First-principles data

GaAlO3, (0001) film, about 9 Å thick, with Sc for the outermost Ga by BLYP → electron affinity 1.27 eV
ordered Sn0.5Ge0.5Se0.5Te0.5 [R3m], (11-20) slab, 4.2 Å thick film by DFT-PBE → electron affinity 3.83 eV
AlBNP [P3m1], (11-20) slab, 7.9 Å thick film by HSE06@PBE → electron affinity 3.17 eV
ordered ZnS0.2Se0.4Te0.4 [R3m], (11-20) slab, 4.1 Å thick film by DFT-PBEsol → electron affinity 3.15 eV
Ga2Al2GeO8 [C2/m], (001) slab, 22.9 Å thick film by DFT-PBEsol → electron affinity 5.27 eV
Cs2TeCl6 [Fm-3m], (111) slab, 17.4 Å thick film by HSE06@PBE → electron affinity 3.19 eV
Sn3PbO4, sheet by DFT-HSE06 (remark: doubtful) → electron affinity 2.45 eV
SrS, (110) film, about 8 Å thick, with Ba for the outermost Sr by HSE06@PBE → electron affinity 1.23 eV